[DFT (PBEsol)] iridium (Ir) (#225), Cu solute atom at the (111) surface, Cu dopant occupying a surface Ir lattice site in the middle of the terrace, one dopant per 8.1 Å step length, non-reconstructed (332) vicinal slab, 12.5 Å terraces, close-packed B-step with a triangular microfacet (remark: converged only to about 0.04 eV): work-function shift Δφ with respect to the clean surface = -0.06 eV